Calculated properties

According to RPBE, a single Nb adatom on bare NiSi(010), in the setting Pnma, whose b is the shortest axis (remark: the same calculation in r2SCAN+rVV10 missed its lab check on barriers; probably depends on the cell's size; the thin slab distorts; the surface is metastable, as it has a lower form) has an adatom migration barrier for hopping in the second most favorable direction of 2.701 eV.

According to r²SCAN+rVV10, the band of the C-H stretch of CH3 bonded to Al and Hf (the higher in wavenumber of 2 such; one mode per cell) at the reacting site after the step O-H* + AlMe3 → O-AlMe2* + CH4 on hydroxylated monoclinic HfO2(-111), with 2.3 terminal OH and 2.3 bridging OH per nm² (1.3 nm² cell) (remark: not checked against measurements; the product may have lower forms) has an IIR per cell (E ⊥ surface) of 15 km/mol.

According to HSE06-D3(BJ)//r²SCAN+rVV10, the etch reaction HfF4(s) + N2H4(g) → HfF4(N2H4)(g) of bulk crystalline HfF4 (C2/c) (remark: only r2SCAN+rVV10 has a lab check's verdict) has an overall ΔE per removed atom of 1.35 eV.

According to r²SCAN+rVV10, the band of the Si-O stretch of O bonded to Hf and Si (mixed with the bend of OH bonded to Hf and Si; Si-O stretch of OH bonded to Si; the lower in wavenumber of 2 such; one mode per cell) at the reacting site before the step O-H* + (O)2HfCl2* → (O)3HfCl* + HCl (earlier: HfCl4 binds at O-H and loses Cl as HCl, then the grafted group loses Cl as HCl to another O-H) on amorphous SiO2 with 4.1 OH per nm² (1.5 nm² cell) (remark: one small patch, and a learned potential made the glass) has a d_avg of the bonds involved in the stretching mode of 1.604 Å, an axial component of the bond's Cartesian interatomic force constant of 26.7 eV/Å² and a fraction of the band's vibrational character from the assigned motion of 31 %.

According to PBE0-D3(BJ)//ωB97X-D3(BJ), the gas-phase dissociative ionization e⁻ + AlMe2(iPr-amd) → AlMe2⁺ + iPr-amd + 2 e⁻ (iPr-amd: N,N'-diisopropylacetamidinato) (remark: not checked against measurements) has an Eth (thermochemical, 0 K) of 11.27 eV.

According to DFT-r2SCAN, common salt (NaCl) (Fm-3m) (under (001)[110] shear, all other stress components relaxed) has a stored elastic energy under 1.4% shear deformation of 0.2 meV per atom, a stored elastic energy under 3.5% shear deformation of 1.2 meV per atom, a stored elastic energy under 7% shear deformation of 4.6 meV per atom, a stored elastic energy under 10.5% shear deformation of 10.3 meV per atom, a stored elastic energy under 14% shear deformation of 18.2 meV per atom and a stored elastic energy under 17.5% shear deformation of 28.0 meV per atom.

According to DD-PBE0 on HSE06 geometries, the Ga–F complex (Ga_{Hf}–F_{O}) in ordered Hf0.5Zr0.5O2 (Pc) (polar orthorhombic phase, Hf and Zr in alternate (001) planes, charge -1, spin 1/2, on the O site with 2 Hf and 1 Zr at a mean 2.11 Å, about C1 symmetry, nucleus: O with 1 Ga at 1.97 Å, 1 Hf at 2.09 Å and 1 Zr at 2.10 Å, 1.97 Å from the atom with the most spin) (remark: this charge is never the stable one) has an isotropic part of the ¹⁷O hyperfine tensor of -112 MHz, a ¹⁷O anisotropic HFCC A_aniso (A∥ = A_iso + 2A_aniso) of -12.0 MHz, a ¹⁷O CQ of -2.71 MHz and a spin density integrated over the atom's Voronoi cell of 0.084 electrons.

According to harmonic transition-state theory on r²SCAN+rVV10//rev-vdW-DF2, the CCCHO* + O* → CCCO* + OH* step on the (100) surface of Rh (remark: the same calculation in rev-vdW-DF2 missed its lab check on barriers) has a log10 of the forward rate coefficient in s⁻¹ per surface site at 200 °C, for unit coverages of the reactants of -2.9, a log10 of the forward rate coefficient in s⁻¹ per surface site at 300 °C, for unit coverages of the reactants of 0.0, a log10 of the forward rate coefficient in s⁻¹ per surface site at 400 °C, for unit coverages of the reactants of 2.1 and a log10 of the site-normalized backward rate constant in s⁻¹ at unit coverages, 300 °C of 0.8.

According to DFT-r2SCAN, Ir on Ti's site in tetragonal SrTiO3 (I4/mcm) (net spin 2 μB at charge +1 and 1 μB at charge 0) (remark: the carrier changes its orbital on the way; depends on the cell's size; may include a distortion of the host itself; from an extrapolated curve; such barriers missed their lab check, and real ones can be far lower) has a ΔEb for electron capture, q = +1 (classical, from potential energy curves along the configuration coordinate) of 0.07 eV and a classical hole capture barrier at charge 0 from the configuration coordinate diagram of 0.05 eV.

At the LC-ωPBE-D3(BJ)/SMD//B3LYP-D4 level, the aqueous cleavage of the Si-N bond of SiF2-NH in the ring SiF2NH(SiH2NH) (a cluster model of silicon nitride) by H3PO4 (3 further explicit waters, etchant at 1 mol/L, associative path) (remark: this method missed its lab check; no saddle was found, so a constrained structure stands in for it) shows a relative Gibbs energy of TS1 (Si-O formation, 25 °C, separated reactants taken as zero) of 32.2 kJ/mol.

At the rev-vdW-DF2//r²SCAN+rVV10 level, anatase TiO2(001), initially without adsorbates, modified by swapping 7.0 O per square nanometre for 2 Br apiece (surface area of 1.28 nm² per cell) (remark: a rebuilt layer, which a real surface needn't reach; the starting surface has a lower form) shows a change in vacuum level on surface modification, aligned to the potential in the slab interior of 0.77 eV.

According to LAK on r²SCAN geometries, an O atom (bonded to 1 Ga and 3 Zn; 3.00 Å from the defect) at interstitial H (charge -1; as a hydroxyl; nearest metals Zn at 2.4 Å, Zn at 2.4 Å, Ga at 2.5 Å, Zn at 2.9 Å and Zn at 3.1 Å) in amorphous gallium zinc oxide with an atomic Ga:Zn ratio of 1:2 (remark: such values missed their lab check; a learned potential made the glass; metals trap two of the electrons, and in HSE06 such forms are almost never as stable as charge +1; includes a lasting rearrangement of the glass) has a NQCC C_Q for ¹⁷O of 3.29 MHz.